triclinic Cs$_{5}$Np$_{2}$F$_{12}$ (space group #2) / r2SCAN+U / computed band gap 0.00 eV
orthorhombic Eu$_{3}$SbO$_{7}$ (space group #63) / r2SCAN shifted to the HSE06 gap / photon energy hν at the 1 per micron onset of direct absorption 3.03 eV / computed absorption edge offset above E$_{g}$ 0.20 eV / photon energy hν at the 10 per micron onset of direct absorption 3.19 eV / direct-transition absorption coefficient α(589 nm) 0.00 per μm / theoretical maximum power conversion efficiency of a 0.5 μm thick solar cell from direct absorption 4.4 %
monoclinic BaYb(CN$_{2}$)Cl$_{2}$ (space group #8) / r2SCAN shifted to the HSE06 gap / refractive index along the b axis at 589 nm 1.83 / refractive index n for 589 nm light polarised at 28° to the c axis 1.86 / 589 nm refractive index along an indicatrix axis inclined at 20° to a 2.06
triclinic RuP$_{3}$ (space group #2) / HSE06 / computed E$_{g}$ (direct) 2.09 eV / computed electronic band gap E$_{g}$ with SOC included 1.92 eV
RbMnP3O9 (space group R3) / r2SCAN+U / hole eff. mass (c direction) 16 m₀
Na2Pd(SeO3)2 (space group C2/m) / r2SCAN / mean Na Bader volume 8.6 Å3 / mean Pd Bader volume 21.3 Å3 / mean Se Bader volume 17.3 Å3 / mean O Bader volume 15.6 Å3
V2GaN (space group P63/mmc) / r2SCAN / Im ε$_{inter}$ at ħω = 0.5 eV 48 / Im ε$_{inter}$ at ħω = 0.75 eV 35 / Im ε$_{inter}$ at ħω = 1 eV 29 / Im ε$_{inter}$ at ħω = 1.25 eV 26 / Im ε$_{inter}$ at ħω = 1.5 eV 27 / Im ε$_{inter}$ at ħω = 2 eV 20
BaAl2(CO3)2(OH)4·3H2O (space group P-1) / r2SCAN+rVV10 / mean atoms-in-molecules (AIM) charge on Ba 1.69 e / mean atoms-in-molecules (AIM) charge on Al 2.60 e / mean atoms-in-molecules (AIM) charge on H 0.63 e / mean atoms-in-molecules (AIM) charge on C 2.37 e / mean atoms-in-molecules (AIM) charge on O -1.38 e